r2SCAN run on α-Al2O3 [R-3c], Ge on Al's site next to Zr on Al's site, charge 0, atom: Ge with 3 O at 1.87 Å, part of the defect finished: ground-state Bader charge of Ge = 1.48 e